With r²SCAN, we obtain for Pd8Sn [I4/mmm, no. 139] a ΔHf of -0.24 eV atom⁻¹. Calculations on Ag6Sn5 [C2/c, no. 15] with r²SCAN yield a volume per atom of 22.4 Å³/atom. Calculations on As4Fe3O16Zn3 [P21/c, no. 14] with r²SCAN+U yield a n(As 4p) per atom summed over filled states of 1.2, an occupied As 4p band center relative to the valence band maximum of -6.36 eV, a n(O 2p) per atom summed over filled states of 5.1 and an occupied O 2p band center relative to the valence band maximum of -4.26 eV. With r²SCAN, we obtain for LaO6Rh2Sr [Pmn21, no. 31] a ΔHf of -2.12 eV atom⁻¹. With r²SCAN, we obtain for AgMo6Se8 [R-3] an elastic modulus c11 of 53.6 GPa, an elastic modulus c12 of 41.6 GPa, an elastic modulus c13 of 43.6 GPa, an elastic modulus c33 of 165 GPa, an elastic modulus c44 of 19.8 GPa and an elastic modulus c14 of 7.6 GPa. Calculations on F2La3NbO4Se2 [Pnma, no. 62] with r²SCAN with spin–orbit coupling yield a spin splitting of the valence band of 0.00 meV, a valence-band spin-splitting strength αv of 0.00 eV Å, a spin splitting of the conduction band of 0.00 meV and a linear spin-splitting coefficient of the conduction band of 0.00 eV Å. With r²SCAN, we obtain for F6SnTi [C2/c, no. 15] an energy separation between the two highest valence bands of 0.30 eV. With r²SCAN, we obtain for Ag8SrZn4 [I4/mmm, no. 139] a Vzz at the Sr nucleus of 0.91 ×10²¹ V/m², a η of the EFG at Sr of 0.00, an absolute value of the nuclear quadrupole coupling constant of strontium of 6.71 MHz, a max. NQR freq. (Sr) of 1.12 MHz, a Vzz at the Zn nucleus of -2.16 ×10²¹ V/m² and a η of the EFG at Zn of 0.61. With r²SCAN, we obtain for Nb4AlSiC2 [P-6m2] (remark: metallic, and in good metals electrons carry most of the heat) a Wiedemann–Franz electronic thermal conductivity at 300 K of 40 W m⁻¹ K⁻¹, a bulk-to-shear modulus ratio of 1.78, a vl of 7.23 km s⁻¹, a transverse elastic wave velocity vt of 4.10 km s⁻¹, a Debye sound velocity vD of 4.56 km s⁻¹, a Debye temperature of 560 K and a theoretical minimum κL of 1.5 W m⁻¹ K⁻¹. With HSE, we obtain for BMg3N3 [P4/mmm, no. 123] a calculated VBM–CBM gap of 1.26 eV. With r²SCAN, we obtain for PRhY2 [Amm2, no. 38] an ε2 at 0.5 eV excluding the intraband (Drude) term of 29, an ε2 at 0.75 eV excluding the intraband (Drude) term of 36, an ε2 at 1 eV excluding the intraband (Drude) term of 35, an ε2 at 1.25 eV excluding the intraband (Drude) term of 24, an ε2 at 1.5 eV excluding the intraband (Drude) term of 17 and an ε2 at 2 eV excluding the intraband (Drude) term of 16. With r²SCAN, we obtain for CNSnZr3 [P-3m1, no. 164] a ΔHf of -1.20 eV atom⁻¹. With r²SCAN, we obtain for Bi2O6Sr [P-31m, no. 162] a n(Bi 6s) per atom summed over filled states of 1.0, an occupied Bi 6s band center relative to the valence band maximum of -8.20 eV, a n(Bi 6p) per atom summed over filled states of 1.1, an occupied Bi 6p band center relative to the valence band maximum of -3.35 eV, a n(O 2p) per atom summed over filled states of 5.0 and an occupied O 2p band center relative to the valence band maximum of -1.43 eV. Calculations on C6H4CdN6O8Pb2 [C2/c, no. 15] with r²SCAN+rVV10 yield a ΔHf of -0.86 eV atom⁻¹. Calculations on VCo6Ga [P4/mmm] with r²SCAN yield a volume per atom of 11.3 Å³/atom. Calculations on Nb2Co3Rh3 [Pmmm] with r²SCAN yield a Nb local moment of -0.32 Bohr magnetons.